{"formula": "BaPd2Bi2", "sg": "P2_1/m", "xc": "r²SCAN+rVV10", "number of electrons in occupied 6p states per Bi atom": 3.6, "EF-referenced center of mass of the occupied Bi 6p partial DOS [eV]": -2.87}
{"formula": "Ba2RhCu", "sg": "Amm2", "xc": "r2SCAN", "ε″ (interband, 0.5 eV)": 55, "ε″ (interband, 0.75 eV)": 34, "ε″ (interband, 1 eV)": 20, "ε″ (interband, 1.25 eV)": 16, "ε″ (interband, 1.5 eV)": 14, "ε″ (interband, 2 eV)": 13}